| compound | symmetry | theory | mean distance from the Co site to its 6 nearest neighbours [Å] |
|---|---|---|---|
| HCoO₂ | P2₁, No. 4 | r²SCAN+rVV10 | 1.900 |